* AlN(10-10) fully covered with Al-NH2 and N-H groups (one NH2 per top Al, one H per top N), C atom (bonded to 3 H and Al; C-Al 1.97 Å) of intact adsorbed AlMe2Cl, adsorption density 1.08 nm⁻²: HSE06 ΔSCF on r²SCAN+rVV10 geometries (remark: its lab check passed, but had no case like this) C 1s binding energy (referenced to the vacuum level of the adsorbate-free surface, calibrated to one measured line) 287.62 eV
* amorphous In-Ga-Zn oxide (In:Ga:Zn = 2:1:1), Zn atom (bonded to 4 O; 3.03 Å from the defect) at an O vacancy with one H 2.9 Å away (charge -1; as H on metal; the missing O was bonded to 2 In, 1 Ga and 1 Zn; the metals nearest to the vacant site are Ga at 1.6 Å, In at 1.9 Å, Zn at 2.3 Å, In at 2.3 Å and Zn at 3.0 Å): DFT (r2SCAN) (remark: such values missed their lab check; a learned potential made the glass; it may ionize in a larger cell; metals trap two of the electrons, and in HSE06 such forms are almost never as stable as charge +1) QCC C_Q for Zn-67 22.1 MHz, asymmetry parameter of the nuclear quadrupole interaction 0.85
* gaseous Ta(NtBu)(NMe2)2, name: (tert-butylimido)bis(dimethylamido)tantalum: G0W0@ωB97X-D3(BJ)//ωB97X-D3(BJ) (remark: not checked against measurements) electron binding energy of occupied level 1, numbered downward from the highest with degenerate levels taken together 6.5 eV, electron binding energy of occupied level 2, numbered downward from the highest with degenerate levels taken together 8.2 eV, electron binding energy of occupied level 3, numbered downward from the highest with degenerate levels taken together 8.2 eV, electron binding energy of occupied level 4, numbered downward from the highest with degenerate levels taken together 8.9 eV, electron binding energy of occupied level 5, numbered downward from the highest with degenerate levels taken together 11.3 eV, electron binding energy of occupied level 6, numbered downward from the highest with degenerate levels taken together 11.7 eV
* W(110)/a-Al2O3/W(110) (+6.2 O/nm²), W atom (bonded to 2 O at 2.18 to 2.26 Å and 10 W at 2.65 to 3.21 Å; 3.6 Å from the defect's centre; in the electrode's outer plane) at F on O's site (1.8 Å into the amorphous Al2O3 from the electrode's outer plane) in a stack: LAK ΔSCF on r²SCAN geometries (remark: atoms' shifts narrowly missed their lab check; one small model of the interface; the stack has a lower, rebuilt form; includes a wider rearrangement of the stack; atoms move off their sites) W 4f core-level shift relative to the same atom in the defect-free structure -0.52 eV
* gas-phase reaction RuCl3F + HF → RuCl2F2 + HCl: ωB97M-V//ωB97X-D3(BJ) Eckart tunneling factor at the highest transition state (100 °C, quintet path) 1, Eckart tunneling factor at the highest transition state (200 °C, quintet path) 1, Eckart tunneling factor at the highest transition state (300 °C, quintet path) 1, Eckart tunneling factor at the highest transition state (400 °C, quintet path) 1
* monoclinic ZrO2 (P21/c), Ca on Zr's site next to a vacancy of O, charge +1, spin 1/2, on the O site with 3 Zr at a mean 2.09 Å, about C1 symmetry, nucleus: O with 4 Zr at 2.15 to 2.27 Å, 2.73 Å from the atom with the most spin: hybrid DFT (HSE06) (remark: this charge is never the stable one) p-projected spin magnetization within the atom's PAW sphere 0.018 electrons
* rutile SnO2 (P42/mnm), Y on Sn's site, charge +1, spin 1, about C2v symmetry, nucleus: Sn with 6 O at 2.00 to 2.16 Å, 2.16 Å from the atom with the most spin, mean of 2 alike: hybrid DFT (HSE06) (remark: the isotropic part lacks core polarization) A(¹¹⁹Sn) principal value (smallest in magnitude) 58.7 MHz, ¹¹⁹Sn hyperfine A-tensor eigenvalue with the second-largest absolute value 60.8 MHz, largest-magnitude principal value of the ¹¹⁹Sn hyperfine tensor 66.8 MHz
* amorphous oxide of In and Ga in the atomic ratio 1:2, O atom (bonded to 1 In and 2 Ga; 3.39 Å from the defect) at an O vacancy (charge +2; the missing O was bonded to 1 In and 3 Ga; nearest metals Ga at 1.8 Å, Ga at 2.3 Å, In at 2.8 Å, Ga at 3.2 Å and Ga at 3.5 Å): DFT (r2SCAN) (remark: not checked against measurements; a learned potential made the glass; without the cell's charged background, about 0.2 eV higher per unit of positive charge; with the core hole its sign may differ) O 1s BE shift (initial state only) vs. mean O BE of the defect-free film 0.21 eV, change in the atom's initial-state O 1s binding energy on introducing the defect -0.14 eV
* diamond cubic Si (Fd-3m, no. 227), As(Si)-Pt(Si) associate, spin-polarized, total moment 0 μB at charge state +1 and 1 μB at charge state 0: DFT (r2SCAN) (remark: from an extrapolated curve; such barriers missed their lab check, and real ones can be far lower) ΔE_b for electron capture, q = +1 (classical, from potential energy curves along the configuration coordinate) 0.57 eV, classical hole capture barrier at charge 0 from the configuration coordinate diagram 0.22 eV
* bare GaN(10-10), ordered monolayer of the amine C12H27N (R-NH2 → RNH2*, R = dodecyl), 3.04 molecules per nm², 1 per cell: rev-vdW-DF2 (remark: this kind of calculation missed its lab check; such changes were mostly too negative; protons moved, so the layer isn't quite the equation's product) Φ_coated − Φ_uncoated (step in E_vac at zero band bending) -0.75 eV
* the aqueous cleavage of the Al-N bond of Al(OH)F(H2O)-NHAl(OH)2(H2O) (a cluster model of AlN) by H3PO4, 3 further explicit waters, etchant at 1 mol/L, a path on which the metal first binds the new group: PBE0-D3(BJ)/SMD//B3LYP-D4 (remark: this method missed its lab check; rough, as its top isn't a saddle; the metal has fewer neighbors than in many solids, so may react far more easily than its film; the metal may hold too few waters; ωB97M-V's barriers on metals are below measured ones; forms with a further bridge, which can be much lower, were left out) Gibbs energy of activation at 25 °C taken as the largest increase from the reactants or any preceding minimum 61.7 kJ mol⁻¹, log10 of the per-bond transition state theory rate in s⁻¹ at 25 °C in 1 M etchant 2.0
* AlMo3 (Pm-3n, no. 223), free-standing (100) slab, 1.42 nm thick,, 11-atomic-layer slab, Al/Mo termination on both surfaces, T = 300 K, transport along the higher-conductivity in-plane <100> direction: PBEsol on rescaled r²SCAN geometries (remark: not checked against measurements) ballistic conductance per unit width at E − E_F = -0.2 eV 9.59 G₀/nm, ballistic conductance per unit width at E − E_F = -0.1 eV 10.1 G₀/nm, ballistic conductance per unit width at E − E_F = +0.1 eV 10.3 G₀/nm, ballistic conductance per unit width at E − E_F = +0.2 eV 11.3 G₀/nm